Computed values

| formula | space group | case | theory | remark | result |
|---|---|---|---|---|---|
| TiSe | #194 | uniaxial strain ε = +1% along [0001] | PBEsol+D3(BJ) | - | calculated band gap 0.00 eV |
| SrPt3Si2 | P6/mmm | - | r²SCAN | - | calculated band gap 0.00 eV |
| PbAlBHfSe6 | #146 | - | GGA-PBEsol | - | mean electron effective mass 0.31 electron masses |
| high-pressure clinoenstatite (MgSiO3) | - | under an applied pressure of 2 GPa | PET-MAD-S 1.6 (machine-learned potential) | - | lowest optical phonon at the zone centre (negative if imaginary) 170.3 cm⁻¹ |
| PbB2HfSe6 | R-3 | - | GGA-PBEsol | - | bulk modulus 50 GPa |
| SrTaN2 | #166 | - | HSE | doubtful: it includes the strain energy of another functional's geometry | formation energy -1.05 eV per atom |
| V4Cr | I4/m | - | GGA-PBEsol | - | density 6.775 g/cm³; mean distance to the nearest neighbour 2.494 Å; lattice constant a 6.563 Å; lattice constant c 2.910 Å; mean distance from the V site to its 14 nearest neighbours 2.706 Å |
| NaScOsH6 | #216 | - | GGA-PBEsol | - | hole mass (harmonic mean over directions) 4.662 m_e; shear modulus (Hill average) 51.40 GPa; Young's modulus (Hill average) 127.0 GPa; elastic constant C11 152.8 GPa; elastic constant C12 43.35 GPa |
| Cs2PbZn2Se3S | #8 | - | GGA-PBEsol | - | calculated band gap 1.38 eV |
| zinc-blende AlP | F-43m | -1.6% biaxial strain in the (111) plane | GFN1-xTB (tight binding) | - | energy relative to the unstrained cell 5.372 meV/atom; mean in-plane stress, positive in tension -2.610 GPa |
| Cs2RhClBr5 | #107 | - | HSE12s | - | net magnetic moment 0.11 μB per atom |
| Ba3HfZr2O9 | #164 | - | MACE-MPA-0 (machine-learned potential) | - | lowest optical phonon at the zone centre (negative if imaginary) 82.44 cm⁻¹ |
| LiInSe2 | R-3m | - | r2SCAN+rVV10 | - | formation energy -0.99 eV per atom |
| MgGaPd2 | #225 | - | HSE | - | density of states within about 0.2 eV of the Fermi level 0.323 states/eV per atom; mean Fermi velocity 10.66 10⁵ m/s |
| Mn2GaC | C2/m | - | PET-OMat-S (machine-learned potential) | - | bulk modulus 148 GPa |
| Sr2Ca4TeSeS4 | #5 | - | GGA-PBEsol | - | formation energy -2.06 eV per atom |
| ZnBiI | #63 | - | HSE06+D3(BJ) | - | calculated smallest direct gap 0.519 eV |
| K3F2Br | Immm | - | DFT-LDA | - | mean electronic relative permittivity 2.276; long-wavelength refractive index (mean over directions) 1.509 |
| VRh2 | #63 | - | HSE | - | formation energy -0.43 eV per atom |
| TaNbMo8 | #65 | biaxial ε∥ = +1%, (001) plane | GGA-PBEsol | - | lowest optical phonon at the zone centre (negative if imaginary) 109.2 cm⁻¹ |
| HfTaWMo | #35 | - | GGA-PBEsol | - | volume 17.1 Å³ per atom |
| Ca2CuS3 | #71 | - | r²SCAN | - | formation energy -1.61 eV per atom |
| Cu2GeS3 | #44 | uniaxial strain ε = -1.2% along [001] | DFT-LDA | - | volume 17.4 Å³ per atom |
| Rb2KZrOF5 | #107 | - | HSE | - | volume 19.7 Å³ per atom |